Calculated properties

compound; case; theory; remark; mean effective coordination number of Ta; mean bond length of Ta [Å]; mean Bader charge of Ta [e]; mean number of cations bound to N; mean bond length of N [Å]; mean Bader charge of N [e]
freestanding ZrO2 membrane with (001) faces and 6 cation layers, derived from the monoclinic P21/c polymorph; 2×1 supercell, non-passivated, 1 Ta_Zr and 1 N_O in each 54 Å² cell, dopants placed in the interior (middle) layers; r2SCAN+rVV10; not checked against measurements; 5.8; 2.038; 2.86; 4; 2.180; -1.61